Calculated properties

Task: estimate the r²SCAN+rVV10 result for the reaction N-H* + Ru(acac)2(CO)2 → N-Ru(acac)(CO)2* + Hacac (Ru(acac)2(CO)2 = bis(acetylacetonato)dicarbonylruthenium) on AlN(0001) with 0.75 ML NH2 + 0.25 ML NH3 on the surface Al atoms (supercell area of 1.00 nm²) (remark: the polar slab has an unscreened field).
Answer: d(Ru–N) of the new bond in the product 2.18 Å

Q: What does r²SCAN+rVV10 give for the reaction N-H* + Ru(EtCp)2 → N-Ru(EtCp)* + EtCpH (Ru(EtCp)2 = bis(ethylcyclopentadienyl)ruthenium) on NH2/OH/NH-terminated amorphous Si2N2O (1.7, 3.4 and 3.4 groups/nm², respectively) (supercell area of 1.18 nm²) (remark: its edge-sharing tetrahedra may be unusually reactive; one patch of a glass that a learned potential made; the slab has a lower form)?
A: The d(Ru–N) of the new bond in the product is 1.96 Å.